Relaxed structures from a DFT study of these cases:
- a 2-atom Nb cluster on bare rutile TiO2(110)
- a single Nb adatom on bare rutile TiO2(110)
- a 3-atom Nb cluster on bare rutile TiO2(110)
- a 4-atom Nb cluster on bare rutile TiO2(110)
- a 5-atom Nb cluster on bare rutile TiO2(110)
- a 6-atom Nb cluster on bare rutile TiO2(110)

They can include metastable forms and reference structures, such as a clean host or a free molecule. Learned potentials proposed many of the starting structures, and made any amorphous part.

A slab (H12Nb5O78Ti36, net moment 1.7 μB), relaxed in PBEsol with the first 54 atoms held:
131
Lattice="10.9719 0 0 3.3121 10.4601 0 0 0 28.6" pbc="T T F"
H 0.693 0.504 2
H 3.074 2.247 2
H 5.455 3.991 2
H 7.836 5.734 2
H 10.216 7.477 2
H 12.597 9.221 2
H 6.2 1.511 2.433
O 2.484 1.582 2.391
O 4.865 3.325 2.391
H 8.581 3.255 2.433
H 10.962 4.998 2.433
O 7.245 5.068 2.391
H 2.371 6.741 2.433
O 9.626 6.812 2.391
H 4.751 8.485 2.433
O 12.007 8.555 2.391
H 7.132 10.228 2.433
O 3.415 10.298 2.391
O 6.676 0.872 3.001
O 9.057 2.615 3.001
O 11.438 4.358 3.001
O 2.846 6.102 3.001
O 5.227 7.845 3.001
O 7.608 9.588 3.001
Ti 0 0 4.27
Ti 5.486 0 4.27
O 9.032 0.152 4.27
O 4.321 1.591 4.27
Ti 2.381 1.743 4.27
Ti 7.867 1.743 4.27
O 11.413 1.895 4.27
O 6.701 3.335 4.27
Ti 4.761 3.487 4.27
Ti 10.247 3.487 4.27
O 2.821 3.639 4.27
O 9.082 5.078 4.27
Ti 1.656 5.23 4.27
Ti 7.142 5.23 4.27
O 5.202 5.382 4.27
O 11.463 6.822 4.27
Ti 4.037 6.973 4.27
Ti 9.523 6.973 4.27
O 7.583 7.125 4.27
O 2.871 8.565 4.27
Ti 6.417 8.717 4.27
Ti 11.903 8.717 4.27
O 9.964 8.869 4.27
O 5.252 10.308 4.27
O 6.676 0.872 5.538
O 9.057 2.615 5.538
O 11.438 4.358 5.538
O 2.846 6.102 5.538
O 5.227 7.845 5.538
O 7.608 9.588 5.538
O 2.393 1.724 6.315
O 4.781 3.472 6.314
O 7.164 5.22 6.306
O 9.564 6.971 6.289
O 11.927 8.699 6.298
O 3.324 10.44 6.298
Ti 3.557 2.58 7.438
Ti 5.998 4.371 7.43
Ti 1.121 0.801 7.508
Ti 6.699 0.86 7.528
Ti 9.065 2.625 7.54
O 2.424 4.175 7.527
O 4.818 5.927 7.547
Ti 2.866 6.083 7.508
Ti 8.435 6.16 7.493
O 7.199 7.688 7.538
Ti 13.077 9.548 7.55
Ti 7.608 9.59 7.524
O 8.629 0.727 7.568
O 4.735 1.028 7.552
O 11.006 2.445 7.55
O 7.129 2.78 7.552
Ti 11.454 4.328 7.563
O 9.518 4.503 7.554
O 11.906 6.23 7.595
Ti 5.261 7.831 7.6
Ti 10.76 7.848 7.57
O 3.314 7.973 7.603
O 9.551 9.434 7.576
O 5.677 9.73 7.561
O 0.035 0.014 8.839
O 9.524 6.92 8.821
O 11.912 8.727 8.786
O 2.409 1.761 8.878
O 4.764 3.496 8.882
O 7.156 5.213 8.858
O 6.635 0.974 9.521
O 2.924 5.947 9.54
O 9.069 2.687 9.607
O 11.468 4.249 9.597
O 5.362 7.799 9.583
O 7.549 9.618 9.574
Ti 4.75 3.517 10.646
Ti 7.114 5.234 10.624
O 2.966 8.557 10.633
Ti 5.395 0.066 10.682
Ti 2.43 1.751 10.652
Ti 1.685 5.12 10.739
O 11.535 6.784 10.726
Ti 4.115 6.917 10.722
O 9.959 8.904 10.708
Ti 0.128 0.04 10.787
O 9.05 0.2 10.752
Ti 7.804 1.844 10.814
Ti 9.552 6.965 10.809
Ti 11.953 8.738 10.765
O 4.347 1.647 11.044
Ti 10.208 3.362 10.999
O 5.354 10.392 11.036
O 11.527 1.944 11.083
O 6.639 3.347 11.072
O 2.857 3.627 11.127
O 5.223 5.353 11.076
O 7.535 7.035 11.105
Ti 6.5 8.682 11.065
O 8.961 4.973 11.171
O 6.878 0.636 12.136
O 2.743 6.389 12.132
O 7.917 9.458 12.129
O 9.122 2.3 12.19
O 5.101 8.082 12.191
O 11.259 4.723 12.262
Nb 3.141 8.476 12.645
Nb 10.009 9.025 12.731
Nb 8.894 0.09 12.755
Nb 11.744 6.927 12.776
Nb 9.642 5.673 13.033

A slab (H12Nb5O78Ti36, net moment 1.7 μB), relaxed in rev-vdW-DF2 with the first 54 atoms held:
131
Lattice="10.9719 0 0 3.3121 10.4601 0 0 0 28.6" pbc="T T F"
H 0.693 0.504 2
H 3.074 2.247 2
H 5.455 3.991 2
H 7.836 5.734 2
H 10.216 7.477 2
H 12.597 9.221 2
H 6.2 1.511 2.433
O 2.484 1.582 2.391
O 4.865 3.325 2.391
H 8.581 3.255 2.433
H 10.962 4.998 2.433
O 7.245 5.068 2.391
H 2.371 6.741 2.433
O 9.626 6.812 2.391
H 4.751 8.485 2.433
O 12.007 8.555 2.391
H 7.132 10.228 2.433
O 3.415 10.298 2.391
O 6.676 0.872 3.001
O 9.057 2.615 3.001
O 11.438 4.358 3.001
O 2.846 6.102 3.001
O 5.227 7.845 3.001
O 7.608 9.588 3.001
Ti 0 0 4.27
Ti 5.486 0 4.27
O 9.032 0.152 4.27
O 4.321 1.591 4.27
Ti 2.381 1.743 4.27
Ti 7.867 1.743 4.27
O 11.413 1.895 4.27
O 6.701 3.335 4.27
Ti 4.761 3.487 4.27
Ti 10.247 3.487 4.27
O 2.821 3.639 4.27
O 9.082 5.078 4.27
Ti 1.656 5.23 4.27
Ti 7.142 5.23 4.27
O 5.202 5.382 4.27
O 11.463 6.822 4.27
Ti 4.037 6.973 4.27
Ti 9.523 6.973 4.27
O 7.583 7.125 4.27
O 2.871 8.565 4.27
Ti 6.417 8.717 4.27
Ti 11.903 8.717 4.27
O 9.964 8.869 4.27
O 5.252 10.308 4.27
O 6.676 0.872 5.538
O 9.057 2.615 5.538
O 11.438 4.358 5.538
O 2.846 6.102 5.538
O 5.227 7.845 5.538
O 7.608 9.588 5.538
O 2.394 1.724 6.326
O 4.781 3.471 6.323
O 7.165 5.22 6.316
O 9.563 6.971 6.304
O 11.927 8.698 6.315
O 3.324 10.44 6.311
Ti 1.119 0.8 7.533
Ti 6.698 0.862 7.542
Ti 3.557 2.58 7.459
O 2.426 4.176 7.546
Ti 5.998 4.371 7.45
Ti 2.866 6.084 7.521
Ti 8.437 6.158 7.516
Ti 7.609 9.587 7.545
O 8.631 0.724 7.587
O 4.736 1.029 7.571
O 11.009 2.445 7.57
Ti 9.067 2.623 7.569
O 7.127 2.779 7.571
Ti 11.455 4.331 7.587
O 9.517 4.504 7.572
O 4.819 5.927 7.565
O 11.905 6.233 7.616
O 7.198 7.685 7.559
Ti 5.26 7.833 7.631
Ti 10.76 7.851 7.599
O 3.311 7.975 7.625
O 9.553 9.431 7.595
Ti 13.076 9.548 7.577
O 5.677 9.733 7.583
O 11.911 8.729 8.83
O 0.034 0.015 8.875
O 2.41 1.763 8.913
O 4.765 3.496 8.918
O 7.156 5.211 8.89
O 9.524 6.918 8.86
O 6.64 0.971 9.553
O 9.07 2.683 9.636
O 11.47 4.257 9.627
O 2.926 5.948 9.573
O 5.351 7.799 9.618
O 7.558 9.616 9.607
Ti 5.406 0.067 10.72
Ti 2.433 1.751 10.696
Ti 4.753 3.515 10.691
Ti 7.117 5.235 10.664
O 2.965 8.554 10.695
Ti 0.123 0.037 10.839
O 9.053 0.205 10.817
Ti 1.686 5.119 10.789
O 11.536 6.783 10.79
Ti 4.113 6.91 10.763
Ti 11.951 8.739 10.827
O 9.955 8.903 10.773
Ti 7.808 1.841 10.866
Ti 9.55 6.958 10.862
Ti 10.213 3.364 11.045
O 4.35 1.644 11.096
O 11.53 1.945 11.135
O 6.644 3.347 11.122
O 5.227 5.355 11.13
O 7.539 7.041 11.138
Ti 6.503 8.692 11.124
O 5.357 10.385 11.08
O 2.857 3.627 11.185
O 8.967 4.973 11.219
O 6.871 0.646 12.195
O 2.752 6.379 12.194
O 7.901 9.467 12.192
O 9.12 2.321 12.251
O 11.265 4.702 12.32
O 5.114 8.065 12.257
Nb 3.154 8.486 12.726
Nb 8.898 0.091 12.844
Nb 9.998 9.024 12.815
Nb 11.749 6.927 12.859
Nb 9.638 5.658 13.114

A slab (H12Nb5O78Ti36, net moment 0.9 μB), relaxed in PBEsol with the first 54 atoms held:
131
Lattice="10.9719 0 0 3.3121 10.4601 0 0 0 28.6" pbc="T T F"
H 0.693 0.504 2
H 3.074 2.247 2
H 5.455 3.991 2
H 7.836 5.734 2
H 10.216 7.477 2
H 12.597 9.221 2
H 6.2 1.511 2.433
O 2.484 1.582 2.391
O 4.865 3.325 2.391
H 8.581 3.255 2.433
H 10.962 4.998 2.433
O 7.245 5.068 2.391
H 2.371 6.741 2.433
O 9.626 6.812 2.391
H 4.751 8.485 2.433
O 12.007 8.555 2.391
H 7.132 10.228 2.433
O 3.415 10.298 2.391
O 6.676 0.872 3.001
O 9.057 2.615 3.001
O 11.438 4.358 3.001
O 2.846 6.102 3.001
O 5.227 7.845 3.001
O 7.608 9.588 3.001
Ti 0 0 4.27
Ti 5.486 0 4.27
O 9.032 0.152 4.27
O 4.321 1.591 4.27
Ti 2.381 1.743 4.27
Ti 7.867 1.743 4.27
O 11.413 1.895 4.27
O 6.701 3.335 4.27
Ti 4.761 3.487 4.27
Ti 10.247 3.487 4.27
O 2.821 3.639 4.27
O 9.082 5.078 4.27
Ti 1.656 5.23 4.27
Ti 7.142 5.23 4.27
O 5.202 5.382 4.27
O 11.463 6.822 4.27
Ti 4.037 6.973 4.27
Ti 9.523 6.973 4.27
O 7.583 7.125 4.27
O 2.871 8.565 4.27
Ti 6.417 8.717 4.27
Ti 11.903 8.717 4.27
O 9.964 8.869 4.27
O 5.252 10.308 4.27
O 6.676 0.872 5.538
O 9.057 2.615 5.538
O 11.438 4.358 5.538
O 2.846 6.102 5.538
O 5.227 7.845 5.538
O 7.608 9.588 5.538
O 2.408 1.739 6.315
O 4.798 3.487 6.295
O 7.164 5.22 6.3
O 9.528 6.95 6.296
O 11.915 8.701 6.315
O 3.332 10.45 6.316
Ti 1.242 0.871 7.445
Ti 13.092 9.557 7.445
O 8.636 0.691 7.538
O 11.029 2.443 7.537
Ti 9.078 2.597 7.513
Ti 3.667 2.659 7.474
O 2.433 4.199 7.546
Ti 5.242 7.827 7.513
Ti 10.661 7.778 7.472
O 3.284 8.001 7.548
O 9.556 9.416 7.547
O 5.676 9.753 7.548
Ti 6.691 0.846 7.581
O 4.755 1.029 7.558
O 7.135 2.748 7.587
Ti 11.468 4.34 7.564
Ti 6.018 4.372 7.556
O 9.523 4.495 7.59
O 4.79 5.948 7.574
Ti 2.845 6.095 7.583
Ti 8.317 6.058 7.565
O 11.878 6.245 7.558
O 7.179 7.698 7.577
Ti 7.626 9.592 7.563
O 4.756 3.469 8.84
O 7.156 5.225 8.796
O 9.556 6.983 8.84
O 2.38 1.728 8.874
O 11.932 8.722 8.873
O 3.326 10.455 8.871
O 9.137 2.514 9.522
O 5.18 7.918 9.521
O 6.703 0.762 9.585
O 11.548 4.311 9.587
O 2.775 6.128 9.584
O 7.619 9.675 9.586
Ti 2.362 1.709 10.644
Ti 11.952 8.732 10.642
Ti 3.328 10.452 10.64
Ti 7.902 1.63 10.729
O 6.697 3.27 10.748
Ti 4.661 3.392 10.729
Ti 10.352 3.432 10.712
O 9.155 5.069 10.744
O 5.16 5.368 10.749
Ti 3.96 7.013 10.731
Ti 9.655 7.049 10.731
O 7.616 7.169 10.745
Ti 6.417 8.805 10.709
Ti 7.156 5.219 10.794
O 4.248 1.544 11.042
O 2.776 3.555 11.048
O 11.542 6.885 11.04
O 10.068 8.895 11.045
O 5.223 10.302 11.044
O 9.094 0.136 11.056
O 11.419 1.841 11.05
Ti 1.669 5.216 11.123
O 2.896 8.601 11.051
Ti 8.81 10.448 11.124
O 6.641 1.1 12.141
O 8.881 2.861 12.108
O 11.239 4.468 12.139
O 3.074 5.972 12.142
O 5.428 7.575 12.108
O 7.672 9.339 12.139
Nb 6.872 3.316 12.781
Nb 9.055 4.913 12.779
Nb 5.257 5.522 12.782
Nb 7.437 7.123 12.779
Nb 7.162 5.225 14.725

A slab (H12Nb5O78Ti36, net moment 1 μB), relaxed in rev-vdW-DF2 with the first 54 atoms held:
131
Lattice="10.9719 0 0 3.3121 10.4601 0 0 0 28.6" pbc="T T F"
H 0.693 0.504 2
H 3.074 2.247 2
H 5.455 3.991 2
H 7.836 5.734 2
H 10.216 7.477 2
H 12.597 9.221 2
H 6.2 1.511 2.433
O 2.484 1.582 2.391
O 4.865 3.325 2.391
H 8.581 3.255 2.433
H 10.962 4.998 2.433
O 7.245 5.068 2.391
H 2.371 6.741 2.433
O 9.626 6.812 2.391
H 4.751 8.485 2.433
O 12.007 8.555 2.391
H 7.132 10.228 2.433
O 3.415 10.298 2.391
O 6.676 0.872 3.001
O 9.057 2.615 3.001
O 11.438 4.358 3.001
O 2.846 6.102 3.001
O 5.227 7.845 3.001
O 7.608 9.588 3.001
Ti 0 0 4.27
Ti 5.486 0 4.27
O 9.032 0.152 4.27
O 4.321 1.591 4.27
Ti 2.381 1.743 4.27
Ti 7.867 1.743 4.27
O 11.413 1.895 4.27
O 6.701 3.335 4.27
Ti 4.761 3.487 4.27
Ti 10.247 3.487 4.27
O 2.821 3.639 4.27
O 9.082 5.078 4.27
Ti 1.656 5.23 4.27
Ti 7.142 5.23 4.27
O 5.202 5.382 4.27
O 11.463 6.822 4.27
Ti 4.037 6.973 4.27
Ti 9.523 6.973 4.27
O 7.583 7.125 4.27
O 2.871 8.565 4.27
Ti 6.417 8.717 4.27
Ti 11.903 8.717 4.27
O 9.964 8.869 4.27
O 5.252 10.308 4.27
O 6.676 0.872 5.538
O 9.057 2.615 5.538
O 11.438 4.358 5.538
O 2.846 6.102 5.538
O 5.227 7.845 5.538
O 7.608 9.588 5.538
O 2.409 1.737 6.325
O 4.798 3.486 6.308
O 7.164 5.219 6.315
O 9.528 6.95 6.309
O 11.916 8.699 6.325
O 3.333 10.448 6.326
Ti 1.231 0.884 7.467
Ti 9.07 2.606 7.523
Ti 3.66 2.665 7.494
Ti 5.234 7.84 7.523
Ti 10.657 7.787 7.492
Ti 13.084 9.569 7.466
O 8.638 0.691 7.556
Ti 6.686 0.851 7.611
O 4.753 1.028 7.58
O 11.028 2.44 7.556
O 7.135 2.749 7.606
O 2.433 4.194 7.568
Ti 11.463 4.348 7.591
Ti 6.01 4.384 7.583
O 9.521 4.496 7.608
O 4.793 5.946 7.593
Ti 2.845 6.099 7.613
Ti 8.307 6.069 7.592
O 11.879 6.246 7.58
O 7.18 7.694 7.595
O 3.285 8.001 7.568
O 9.56 9.414 7.568
Ti 7.621 9.595 7.59
O 5.675 9.752 7.569
O 7.156 5.224 8.84
O 2.379 1.726 8.908
O 4.758 3.468 8.874
O 9.555 6.981 8.875
O 11.934 8.723 8.906
O 3.326 10.454 8.908
O 6.708 0.772 9.619
O 9.136 2.515 9.556
O 11.537 4.308 9.621
O 2.786 6.126 9.62
O 5.181 7.916 9.556
O 7.616 9.664 9.621
Ti 2.362 1.707 10.686
Ti 11.953 8.732 10.685
Ti 3.328 10.45 10.686
Ti 7.905 1.634 10.778
O 6.696 3.266 10.813
Ti 4.665 3.392 10.771
Ti 10.346 3.428 10.757
O 9.159 5.069 10.809
O 5.158 5.366 10.816
Ti 3.967 7.013 10.78
Ti 9.654 7.045 10.772
O 7.62 7.17 10.811
Ti 6.414 8.797 10.754
Ti 7.157 5.218 10.858
O 9.093 0.136 11.111
O 4.251 1.54 11.089
O 11.419 1.842 11.105
O 2.776 3.556 11.095
O 11.544 6.88 11.086
O 2.897 8.597 11.105
O 10.066 8.896 11.092
O 5.225 10.299 11.098
Ti 1.669 5.215 11.19
Ti 8.81 10.445 11.191
O 6.646 1.085 12.211
O 8.89 2.849 12.166
O 11.252 4.459 12.209
O 3.063 5.979 12.212
O 5.421 7.585 12.166
O 7.668 9.351 12.209
Nb 6.87 3.31 12.868
Nb 9.062 4.914 12.865
Nb 5.253 5.518 12.869
Nb 7.442 7.127 12.865
Nb 7.164 5.225 14.83

A slab (H12Nb6O78Ti36, net moment 2 μB), relaxed in r2SCAN+rVV10 with the first 54 atoms held:
132
Lattice="10.9719 0 0 3.3121 10.4601 0 0 0 28.6" pbc="T T F"
H 0.693 0.504 2
H 3.074 2.247 2
H 5.455 3.991 2
H 7.836 5.734 2
H 10.216 7.477 2
H 12.597 9.221 2
H 6.2 1.511 2.433
O 2.484 1.582 2.391
O 4.865 3.325 2.391
H 8.581 3.255 2.433
H 10.962 4.998 2.433
O 7.245 5.068 2.391
H 2.371 6.741 2.433
O 9.626 6.812 2.391
H 4.751 8.485 2.433
O 12.007 8.555 2.391
H 7.132 10.228 2.433
O 3.415 10.298 2.391
O 6.676 0.872 3.001
O 9.057 2.615 3.001
O 11.438 4.358 3.001
O 2.846 6.102 3.001
O 5.227 7.845 3.001
O 7.608 9.588 3.001
Ti 0 0 4.27
Ti 5.486 0 4.27
O 9.032 0.152 4.27
O 4.321 1.591 4.27
Ti 2.381 1.743 4.27
Ti 7.867 1.743 4.27
O 11.413 1.895 4.27
O 6.701 3.335 4.27
Ti 4.761 3.487 4.27
Ti 10.247 3.487 4.27
O 2.821 3.639 4.27
O 9.082 5.078 4.27
Ti 1.656 5.23 4.27
Ti 7.142 5.23 4.27
O 5.202 5.382 4.27
O 11.463 6.822 4.27
Ti 4.037 6.973 4.27
Ti 9.523 6.973 4.27
O 7.583 7.125 4.27
O 2.871 8.565 4.27
Ti 6.417 8.717 4.27
Ti 11.903 8.717 4.27
O 9.964 8.869 4.27
O 5.252 10.308 4.27
O 6.676 0.872 5.538
O 9.057 2.615 5.538
O 11.438 4.358 5.538
O 2.846 6.102 5.538
O 5.227 7.845 5.538
O 7.608 9.588 5.538
O 0.012 0.001 6.315
O 2.423 1.744 6.315
O 4.771 3.471 6.333
O 7.137 5.191 6.304
O 9.534 6.975 6.313
O 11.915 8.722 6.323
Ti 8.277 6.048 7.449
Ti 1.26 0.909 7.462
Ti 6.689 0.868 7.495
O 11.025 2.464 7.517
Ti 9.097 2.625 7.505
Ti 11.447 4.363 7.509
O 9.506 4.51 7.528
Ti 2.87 6.099 7.502
O 7.169 7.673 7.526
Ti 10.712 7.829 7.455
Ti 7.594 9.558 7.487
Ti 13.133 9.601 7.471
O 5.675 9.733 7.545
O 8.632 0.713 7.598
O 4.751 0.992 7.616
Ti 3.634 2.639 7.594
O 7.149 2.749 7.629
O 2.408 4.204 7.6
Ti 5.923 4.314 7.605
O 4.795 5.949 7.579
O 11.885 6.258 7.57
Ti 5.232 7.843 7.619
O 3.296 8.002 7.558
O 9.562 9.425 7.589
O 7.17 5.261 8.838
O 2.349 1.702 8.862
O 4.786 3.457 8.857
O 9.542 6.965 8.868
O 11.924 8.718 8.876
O 3.321 10.456 8.872
O 2.848 6.176 9.548
O 7.512 9.421 9.532
O 6.712 0.829 9.616
O 9.26 2.66 9.565
O 11.355 4.386 9.573
O 5.239 7.906 9.633
Ti 8.724 10.251 10.537
Ti 8.055 1.754 10.552
Ti 12.545 5.25 10.619
Ti 9.577 6.97 10.636
Ti 11.936 8.74 10.647
Ti 0.005 0 10.661
Ti 2.263 1.639 10.721
O 6.863 3.343 10.728
Ti 7.2 5.333 10.711
O 4.279 1.429 10.809
O 2.799 3.581 10.777
O 5.248 5.372 10.833
Ti 4.831 3.368 10.915
Ti 3.985 7.021 10.857
O 9.14 5.146 11.032
O 11.499 6.858 10.999
O 7.699 7.159 11.036
O 10.014 8.861 11.003
O 8.993 0.136 11.053
O 11.348 1.869 11.102
Ti 10.287 3.517 11.131
O 2.834 8.561 11.074
Ti 6.35 8.644 11.11
O 5.208 10.237 11.126
O 11.689 4.342 12.129
O 8.859 2.729 12.172
O 3.11 5.949 12.199
O 5.333 7.57 12.209
O 7.699 9.748 12.156
Nb 6.895 3.115 12.778
Nb 2.776 3.887 12.809
Nb 4.62 1.212 12.859
Nb 5.087 5.3 12.926
O 5.99 2.018 14.141
Nb 2.666 1.967 14.354
Nb 4.684 3.335 14.904

A slab (H12Nb6O78Ti36, net moment 5.8 μB), relaxed in r2SCAN+rVV10 with the first 54 atoms held:
132
Lattice="10.9719 0 0 3.3121 10.4601 0 0 0 28.6" pbc="T T F"
H 0.693 0.504 2
H 3.074 2.247 2
H 5.455 3.991 2
H 7.836 5.734 2
H 10.216 7.477 2
H 12.597 9.221 2
H 6.2 1.511 2.433
O 2.484 1.582 2.391
O 4.865 3.325 2.391
H 8.581 3.255 2.433
H 10.962 4.998 2.433
O 7.245 5.068 2.391
H 2.371 6.741 2.433
O 9.626 6.812 2.391
H 4.751 8.485 2.433
O 12.007 8.555 2.391
H 7.132 10.228 2.433
O 3.415 10.298 2.391
O 6.676 0.872 3.001
O 9.057 2.615 3.001
O 11.438 4.358 3.001
O 2.846 6.102 3.001
O 5.227 7.845 3.001
O 7.608 9.588 3.001
Ti 0 0 4.27
Ti 5.486 0 4.27
O 9.032 0.152 4.27
O 4.321 1.591 4.27
Ti 2.381 1.743 4.27
Ti 7.867 1.743 4.27
O 11.413 1.895 4.27
O 6.701 3.335 4.27
Ti 4.761 3.487 4.27
Ti 10.247 3.487 4.27
O 2.821 3.639 4.27
O 9.082 5.078 4.27
Ti 1.656 5.23 4.27
Ti 7.142 5.23 4.27
O 5.202 5.382 4.27
O 11.463 6.822 4.27
Ti 4.037 6.973 4.27
Ti 9.523 6.973 4.27
O 7.583 7.125 4.27
O 2.871 8.565 4.27
Ti 6.417 8.717 4.27
Ti 11.903 8.717 4.27
O 9.964 8.869 4.27
O 5.252 10.308 4.27
O 6.676 0.872 5.538
O 9.057 2.615 5.538
O 11.438 4.358 5.538
O 2.846 6.102 5.538
O 5.227 7.845 5.538
O 7.608 9.588 5.538
O 2.393 1.709 6.303
O 4.798 3.469 6.3
O 7.172 5.21 6.301
O 9.564 6.959 6.294
O 11.929 8.692 6.307
O 3.329 10.432 6.305
Ti 3.571 2.585 7.424
O 8.62 0.707 7.539
Ti 1.129 0.804 7.516
Ti 6.695 0.869 7.536
O 4.736 1.015 7.549
O 11.016 2.439 7.533
Ti 9.074 2.591 7.522
O 2.438 4.181 7.488
Ti 11.475 4.338 7.538
Ti 6.007 4.375 7.461
O 4.822 5.932 7.526
Ti 2.865 6.084 7.54
Ti 8.439 6.124 7.509
O 7.193 7.685 7.509
Ti 5.274 7.82 7.543
Ti 7.606 9.575 7.526
O 7.138 2.772 7.553
O 9.524 4.492 7.579
O 11.905 6.228 7.595
Ti 10.748 7.861 7.578
O 3.325 7.975 7.607
O 9.552 9.436 7.575
Ti 13.083 9.533 7.578
O 5.676 9.719 7.565
O 4.762 3.479 8.848
O 9.492 6.963 8.82
O 11.915 8.717 8.812
O 0.028 0.007 8.86
O 2.414 1.757 8.855
O 7.127 5.251 8.864
O 6.64 0.957 9.526
O 9.086 2.553 9.526
O 11.58 4.242 9.527
O 2.955 5.959 9.523
O 5.389 7.77 9.594
O 7.535 9.572 9.562
Ti 5.406 0.034 10.621
Ti 2.479 1.769 10.645
Ti 4.73 3.442 10.635
Ti 10.351 3.339 10.66
Ti 7.071 5.202 10.681
Ti 4.161 6.898 10.683
O 2.952 8.52 10.733
O 9.93 8.87 10.721
Ti 0.103 0.021 10.826
O 9.077 0.206 10.824
O 9.075 4.924 10.766
O 11.512 6.754 10.763
Ti 9.563 6.901 10.81
Ti 11.93 8.715 10.839
Ti 7.826 1.822 10.901
Ti 1.768 5.162 10.878
O 6.678 3.351 11.049
O 5.341 10.346 11.042
O 4.373 1.573 11.066
O 11.51 1.892 11.064
O 5.191 5.332 11.075
Ti 6.402 8.748 11.097
O 2.861 3.614 11.171
O 7.545 6.987 11.311
O 6.883 0.652 12.147
O 2.711 6.355 12.144
O 7.827 9.461 12.132
O 9.041 2.521 12.2
O 11.377 4.617 12.187
O 5.045 7.962 12.17
Nb 9.428 4.688 12.764
Nb 11.556 6.817 12.83
Nb 2.965 8.399 12.781
Nb 9.93 9.03 12.754
Nb 8.926 0.044 12.851
Nb 8.408 6.875 13.243

A slab (H12Nb6O78Ti36, net moment 1.3 μB), relaxed in r2SCAN+rVV10 with the first 54 atoms held:
132
Lattice="10.9719 0 0 3.3121 10.4601 0 0 0 28.6" pbc="T T F"
H 0.693 0.504 2
H 3.074 2.247 2
H 5.455 3.991 2
H 7.836 5.734 2
H 10.216 7.477 2
H 12.597 9.221 2
H 6.2 1.511 2.433
O 2.484 1.582 2.391
O 4.865 3.325 2.391
H 8.581 3.255 2.433
H 10.962 4.998 2.433
O 7.245 5.068 2.391
H 2.371 6.741 2.433
O 9.626 6.812 2.391
H 4.751 8.485 2.433
O 12.007 8.555 2.391
H 7.132 10.228 2.433
O 3.415 10.298 2.391
O 6.676 0.872 3.001
O 9.057 2.615 3.001
O 11.438 4.358 3.001
O 2.846 6.102 3.001
O 5.227 7.845 3.001
O 7.608 9.588 3.001
Ti 0 0 4.27
Ti 5.486 0 4.27
O 9.032 0.152 4.27
O 4.321 1.591 4.27
Ti 2.381 1.743 4.27
Ti 7.867 1.743 4.27
O 11.413 1.895 4.27
O 6.701 3.335 4.27
Ti 4.761 3.487 4.27
Ti 10.247 3.487 4.27
O 2.821 3.639 4.27
O 9.082 5.078 4.27
Ti 1.656 5.23 4.27
Ti 7.142 5.23 4.27
O 5.202 5.382 4.27
O 11.463 6.822 4.27
Ti 4.037 6.973 4.27
Ti 9.523 6.973 4.27
O 7.583 7.125 4.27
O 2.871 8.565 4.27
Ti 6.417 8.717 4.27
Ti 11.903 8.717 4.27
O 9.964 8.869 4.27
O 5.252 10.308 4.27
O 6.676 0.872 5.538
O 9.057 2.615 5.538
O 11.438 4.358 5.538
O 2.846 6.102 5.538
O 5.227 7.845 5.538
O 7.608 9.588 5.538
O 2.402 1.732 6.3
O 4.787 3.48 6.304
O 7.179 5.231 6.293
O 9.54 6.96 6.304
O 11.912 8.697 6.295
O 3.322 10.441 6.301
Ti 1.182 0.845 7.448
Ti 3.604 2.619 7.446
O 8.625 0.7 7.54
O 4.748 1.036 7.54
O 11.015 2.436 7.522
O 2.44 4.188 7.527
Ti 11.456 4.349 7.518
Ti 6.039 4.402 7.467
O 4.812 5.943 7.54
Ti 13.043 9.532 7.482
Ti 7.623 9.584 7.519
O 5.666 9.74 7.535
Ti 6.69 0.877 7.612
Ti 9.068 2.589 7.551
O 7.137 2.768 7.553
O 9.516 4.488 7.591
Ti 2.874 6.089 7.612
Ti 8.391 6.124 7.582
O 11.903 6.237 7.584
O 7.17 7.691 7.58
Ti 5.224 7.84 7.551
Ti 10.694 7.811 7.57
O 3.289 7.986 7.552
O 9.559 9.439 7.573
O 2.392 1.735 8.846
O 7.132 5.207 8.83
O 9.541 6.971 8.81
O 11.935 8.724 8.835
O 0.034 0.009 8.852
O 4.768 3.475 8.855
O 11.54 4.252 9.5
O 7.562 9.683 9.5
O 6.685 0.939 9.584
O 9.082 2.49 9.563
O 2.938 6.056 9.584
O 5.14 7.873 9.563
Ti 0.088 0.043 10.646
Ti 2.366 1.711 10.639
Ti 4.761 3.465 10.631
Ti 10.269 3.368 10.67
O 9.074 4.993 10.712
Ti 7.098 5.175 10.742
O 7.522 7.114 10.714
Ti 6.333 8.743 10.67
Ti 12.047 8.799 10.747
Ti 5.448 0.095 10.759
Ti 1.757 5.135 10.759
O 11.526 6.811 10.77
Ti 9.535 6.96 10.847
O 9.995 8.902 10.771
O 9.118 0.18 11.029
O 4.316 1.614 11.04
O 6.643 3.301 11.023
O 2.864 3.598 11.046
O 5.175 5.306 11.028
O 2.947 8.608 11.024
Ti 7.881 1.725 11.12
O 11.46 1.914 11.086
Ti 4.046 6.963 11.12
O 5.306 10.318 11.08
O 9.035 2.848 12.128
O 11.318 4.604 12.1
O 5.464 7.725 12.128
O 7.828 9.371 12.101
O 6.742 0.636 12.157
O 2.662 6.207 12.157
Nb 9.282 4.988 12.82
Nb 11.474 6.654 12.797
Nb 7.58 7.314 12.821
Nb 9.829 8.9 12.798
Nb 9.598 7.005 14.922
Nb 7.866 5.737 15.007
